{"compound": "AgCu2SbTe4", "space_group": "I-42m", "method": "r2SCAN meta-GGA", "calculated band gap [eV]": 0.00}
{"compound": "Zr4BN3", "space_group": "I4/mmm", "method": "r²SCAN+rVV10", "calculated band gap [eV]": 0.00}
{"compound": "AgAlTe₄Zn₂", "space_group": "I-42m, #121", "method": "HSE06 hybrid DFT", "calculated band gap [eV]": 2.08}
{"compound": "HgK₂SnTe₄", "space_group": "I-42m, #121", "method": "G0W0 with spin-orbit coupling", "calculated band gap [eV]": 1.27}
{"compound": "Mg15Cd9Te8Se16", "space_group": "P1", "system": "no spin", "method": "HSEsol", "calculated band gap [eV]": 2.65}
{"compound": "BaN₂O₂Si₂", "space_group": "Pbcn, #60", "lab value": "BaN2O2Si2 (phase not stated): band gap = 6.6 eV", "method": "HSE06 hybrid DFT", "calculated band gap [eV]": 4.44}
{"compound": "alpha-BaO₈P₂Zr", "method": "HSE06 hybrid DFT", "calculated band gap [eV]": 6.21}
{"compound": "Be₂SeTe", "space_group": "I-42d, #122", "method": "HSE06+D3", "calculated band gap [eV]": 2.82}